First-principles data

When Mo8Hg3Se16 (P-3m1) is calculated with r2SCAN+rVV10 with the gap of HSE06, with independent particles, the highest principal refractive index at 1550 nm is 3.95.
When InHg2AgS4 (I-42m) is calculated with DFT (r2SCAN), the bulk modulus is 59 GPa.